Computed values

| Crystal | Symmetry | Case | Functional | Remark | Result |
|---|---|---|---|---|---|
| aluminum nitride | - | B_Al–Y_Al complex, charge +1, Cs symmetry, local vibrational mode: the 2nd highest of 2 | r2SCAN | - | harmonic vibrational frequency shift on substituting ¹⁰B for the defect's ¹¹B 27.6 cm⁻¹ |
| zinc oxide | - | Al_Zn–Mg_Zn complex, charge +1, Cs symmetry, local vibrational mode: the 6th highest of 9, in a phonon gap | r2SCAN | its lab check passed, but had no case like this | ²⁴Mg → ²⁶Mg isotope shift of the harmonic frequency (defect Mg atom substituted) -3.8 cm⁻¹ |
| C | Fd-3m | Ge on C's site next to interstitial C, charge -2, Cs symmetry, local vibrational mode: the 2nd highest of 5 found about its light atoms | r2SCAN | the defect has a further local mode, which wasn't calculated | harmonic isotopic shift Δν relative to ¹²C on ¹³C labeling of the defect's C atom -37.1 cm⁻¹ |
| 4H-silicon carbide | - | P_C–Si_C complex, 4H polytype, charge +1, Cs symmetry, local vibrational mode: the highest of 3, in a phonon gap | r2SCAN | its lab check passed, but had no case like this | isotopic shift Δν in the harmonic approximation (³⁰Si relative to ²⁸Si at the Si atom of the defect) -10.8 cm⁻¹ |
| gallium phosphide | - | N_P–Si_Ga complex, charge 0, C3v symmetry, local vibrational mode: the highest of 2, shared by the defect's N and Si | r2SCAN | - | isotopic shift Δν in the harmonic approximation (³⁰Si relative to ²⁸Si at the Si atom of the defect) -6.1 cm⁻¹; change in harmonic vibrational frequency on ¹⁵N labelling of the ¹⁴N atom of the defect -12.1 cm⁻¹ |
| 2H-tungsten disulfide | - | C_S–Vac_S complex, 2H polytype, at the measured lattice, charge -1, Cs but nearly C3v symmetry, local vibrational mode: the 2nd highest of 3, mainly a stretch of W-C | r2SCAN | - | harmonic isotopic shift Δν relative to ¹²C on ¹³C labeling of the defect's C atom -29.2 cm⁻¹ |
| magnesium oxide | - | Al_Mg–H_i complex, charge 0, Cs symmetry, local vibrational mode: the 2nd highest of 4 | r2SCAN | - | change in harmonic wavenumber upon deuteration at the defect's H site -488.8 cm⁻¹; harmonic isotopic frequency ratio ω_H/ω_D (D substituted for the H atom of the defect) 1.391 |
| zinc-blende SiGe | F-43m | Sb_Si–O_i complex, an ordered alloy, charge -1, Cs symmetry, local vibrational mode: the 2nd highest of 8 | r2SCAN | - | harmonic wavenumber shift Δν on substituting ¹⁸O for ¹⁶O at the defect's oxygen site -17.0 cm⁻¹ |
| HZO | Pc | Si_Hf–Ta_Hf complex, polar orthorhombic phase, Hf and Zr in alternate (001) planes, charge +1, C1 symmetry, local vibrational mode: the highest of 3, mainly a stretch of O-Si | r2SCAN | its lab check passed, but had no case like this | isotopic shift Δν in the harmonic approximation (³⁰Si relative to ²⁸Si at the Si atom of the defect) -10.0 cm⁻¹; ¹⁶O → ¹⁸O isotope shift of the harmonic frequency for an O atom 1.64 Å from the defect Si atom -30.7 cm⁻¹ |
| cubic yttrium oxide | Ia-3 | Si_Y, charge +2, C1 but nearly C2 symmetry, local vibrational mode: the 2nd highest of 4 | r2SCAN | its lab check passed, but had no case like this | isotopic shift Δν in the harmonic approximation (³⁰Si relative to ²⁸Si at the Si atom of the defect) -9.3 cm⁻¹; ¹⁶O → ¹⁸O isotope shift of the harmonic frequency for an O atom 1.69 Å from the defect Si atom -3.6 cm⁻¹ |
| alpha-alumina | R-3c | Si_Al–O_i complex, charge -3, C1 symmetry, local vibrational mode: the only one found about its light atoms, mostly of atoms other than the defect's Si and O | r2SCAN | its lab check passed, but had no case like this; may depend on the cell's size and k-points | harmonic wavenumber shift Δν on substituting ¹⁸O for ¹⁶O at the defect's oxygen site -3.7 cm⁻¹; ¹⁶O → ¹⁸O isotope shift of the harmonic frequency for an O atom 1.78 Å from the defect Si atom -25.2 cm⁻¹ |
| α-SnO | P4/nmm | vacancy of Sn next to interstitial H, charge -1, C1 but nearly Cs symmetry, local vibrational mode: the highest of 3, mainly a stretch of O-H | r2SCAN | - | change in harmonic wavenumber upon deuteration at the defect's H site -994.0 cm⁻¹; harmonic isotopic frequency ratio ω_H/ω_D (D substituted for the H atom of the defect) 1.374; ¹⁶O → ¹⁸O isotope shift of the harmonic frequency for an O atom 0.97 Å from the defect H atom -11.7 cm⁻¹ |
| beta-Ga2O3 | C2/m | Be on Ga's site next to C on O's site, charge +1, at a 4-fold site of Ga, 4-fold site of Ga and a 3-fold site of O, C1 symmetry, local vibrational mode: the 3rd highest of 3, shared by the defect's Be and C | r2SCAN | its lab check passed, but had no case like this | harmonic isotopic shift Δν relative to ¹²C on ¹³C labeling of the defect's C atom -8.1 cm⁻¹; ¹⁶O → ¹⁸O isotope shift of the harmonic frequency for an O atom 1.55 Å from the defect Be atom -6.7 cm⁻¹ |
| gallium arsenide | - | Si_Ga–Zn_Ga complex, charge 0, Cs symmetry, local vibrational mode: the highest of 3 | r2SCAN | - | isotopic shift Δν in the harmonic approximation (³⁰Si relative to ²⁸Si at the Si atom of the defect) -10.6 cm⁻¹ |
| gallium nitride | - | Fe_Ga–N_i complex, charge 0, Cs symmetry, local vibrational mode: the 2nd highest of 4, mainly a stretch of Fe-N | r2SCAN | - | change in harmonic vibrational frequency on ¹⁵N labelling of the ¹⁴N atom of the defect -21.7 cm⁻¹ |
| monoclinic zirconia | P2_1/c | C_O–Y_Zr complex, charge +3, at a 3-fold site of O, C1 symmetry, local vibrational mode: the 2nd highest of 3, mainly a stretch of O-C | r2SCAN | its lab check passed, but had no case like this | harmonic isotopic shift Δν relative to ¹²C on ¹³C labeling of the defect's C atom -30.3 cm⁻¹; ¹⁶O → ¹⁸O isotope shift of the harmonic frequency for an O atom 1.32 Å from the defect C atom -18.3 cm⁻¹ |
| cubic indium oxide | - | N_O–Vac_In complex, charge 0, C1 symmetry, local vibrational mode: the highest of 2, mainly a stretch of O-N | r2SCAN | its lab check passed, but had no case like this | change in harmonic vibrational frequency on ¹⁵N labelling of the ¹⁴N atom of the defect -26.7 cm⁻¹; ¹⁶O → ¹⁸O isotope shift of the harmonic frequency for an O atom 1.25 Å from the defect N atom -36.9 cm⁻¹ |